We ran r²SCAN on intermetallic SrGa<sub>2</sub> (#191) (-1.5% uniaxial strain along [1-100]) and found that its softest optical mode frequency at q = 0 (negative if unstable) is 74.89 cm^-1.
When westerveldite (FeAs) is calculated with vdW-DF-cx (remark: doubtful), the near-Fermi-level density of states (DOS, window half-width ≈ 0.2 eV) is 0.344 states/eV per atom.